{"compound": "Cd5HgS3TeSe2", "space_group": "Cm, #8", "system": "-1.6% (001) biaxial strain", "method": "HSE06", "longest distance from Hg to its first shell of neighbours [Å]": 2.646, "strain normal to the (001) plane [%]": 1.821}
{"compound": "Zn3CdHgSeTe4", "space_group": "Pm", "system": "-1.5% uniaxial strain along [010]", "method": "r2SCAN", "longest distance from Hg to its first shell of neighbours [Å]": 2.806, "mean transverse strain [%]": 0.465}
{"compound": "Hg3ZnSe4", "space_group": "Amm2, #38", "system": "+0.5% (100) biaxial strain", "method": "r2SCAN", "longest distance from Hg to its first shell of neighbours [Å]": 2.694, "strain normal to the (100) plane [%]": -0.498}
{"compound": "Hg2SO4", "space_group": "P2/c, #13", "system": "+2.4% (001) biaxial strain", "method": "r²SCAN+D3(BJ)", "longest distance from Hg to its first shell of neighbours [Å]": 2.245, "strain normal to the (001) plane [%]": -2.880}
{"compound": "C2HgN2O2", "space_group": "Cmce, #64", "system": "pressure: 3 GPa", "method": "HSE06+D3", "longest distance from Hg to its first shell of neighbours [Å]": 2.022, "change in volume [%]": -14.09}
{"compound": "Cu2HgSnSTe3", "space_group": "Cm, #8", "system": "+3% [010] uniaxial strain", "method": "r2SCAN", "longest distance from Hg to its first shell of neighbours [Å]": 2.844, "mean transverse strain [%]": -0.918}
{"compound": "Hg4ZnSe4Te", "space_group": "Imm2, #44", "method": "r2SCAN", "longest distance from Hg to its first shell of neighbours [Å]": 2.809}
{"compound": "Pb2Sn3HgTe6", "space_group": "C2/m", "system": "-0.8% uniaxial strain along [010]", "method": "r2SCAN", "longest distance from Hg to its first shell of neighbours [Å]": 3.299, "mean transverse strain [%]": 0.275}
{"compound": "HgZnSeTe", "space_group": "Pmn21, #31", "system": "+1% [100] uniaxial strain", "method": "r2SCAN", "longest distance from Hg to its first shell of neighbours [Å]": 2.819, "mean transverse strain [%]": -0.316}
{"compound": "Cd2HgZnS4", "space_group": "Pm, #6", "system": "+1.5% (001) biaxial strain", "method": "r2SCAN", "longest distance from Hg to its first shell of neighbours [Å]": 2.571, "strain normal to the (001) plane [%]": -1.643}
{"compound": "Cd2Hg2ZnSe3S2", "space_group": "Cm, #8", "system": "+2% (100) biaxial strain", "method": "HSE06", "longest distance from Hg to its first shell of neighbours [Å]": 2.696, "strain normal to the (100) plane [%]": -1.981}
{"compound": "HgN2", "space_group": "C2/m, #12", "system": "pressure: 1 GPa", "method": "PBEsol", "longest distance from Hg to its first shell of neighbours [Å]": 3.461, "change in volume [%]": -18.21}
{"compound": "MgZn3Hg2Te6", "space_group": "C2, #5", "system": "-1.6% (001) biaxial strain", "method": "HSE06", "longest distance from Hg to its first shell of neighbours [Å]": 2.821, "strain normal to the (001) plane [%]": 1.910}
{"compound": "CdHg7Te8", "space_group": "C2/m, #12", "system": "pressure: 0.5 GPa", "method": "PBEsol", "longest distance from Hg to its first shell of neighbours [Å]": 3.032, "change in volume [%]": -0.841}
{"compound": "Ag2HgSnSe4", "space_group": "Pmn21", "method": "r2SCAN", "longest distance from Hg to its first shell of neighbours [Å]": 2.721}
{"compound": "MgHgS2", "space_group": "Cm, #8", "system": "+1% (001) biaxial strain", "method": "HSE06", "longest distance from Hg to its first shell of neighbours [Å]": 2.576, "strain normal to the (001) plane [%]": -1.280}
{"compound": "Sr2HgAsSb", "space_group": "Cmc21, #36", "system": "-0.5% (001) biaxial strain", "method": "HSE06", "longest distance from Hg to its first shell of neighbours [Å]": 3.013, "strain normal to the (001) plane [%]": 0.392}
{"compound": "CdHgSSe", "space_group": "Ima2, #46", "method": "r2SCAN", "longest distance from Hg to its first shell of neighbours [Å]": 2.665}
{"compound": "Cu2HgSiSeTe3", "space_group": "Cm, #8", "system": "+2% (100) biaxial strain", "method": "r2SCAN", "longest distance from Hg to its first shell of neighbours [Å]": 2.863, "strain normal to the (100) plane [%]": -1.261}
{"compound": "Hg5Se3Te2", "space_group": "Imm2", "system": "at 1 GPa", "method": "r2SCAN", "longest distance from Hg to its first shell of neighbours [Å]": 2.853, "change in volume [%]": -2.111}
{"compound": "CdHgS2", "space_group": "Pna21, #33", "system": "+1.5% (001) biaxial strain", "method": "HSE06", "longest distance from Hg to its first shell of neighbours [Å]": 2.583, "strain normal to the (001) plane [%]": -1.300}
{"compound": "Cd2Hg3S2Te3", "space_group": "Imm2", "system": "at 3 GPa", "method": "r2SCAN", "longest distance from Hg to its first shell of neighbours [Å]": 3.094, "change in volume [%]": -4.933}
{"compound": "Pb2ZnHgTe4", "space_group": "P2/m", "system": "at 6 GPa", "method": "r2SCAN", "longest distance from Hg to its first shell of neighbours [Å]": 2.971, "change in volume [%]": -9.529}
{"compound": "Hg3Zn2Se5", "space_group": "Cm, #8", "system": "+2% [100] uniaxial strain", "method": "r2SCAN", "longest distance from Hg to its first shell of neighbours [Å]": 2.688, "mean transverse strain [%]": -0.612}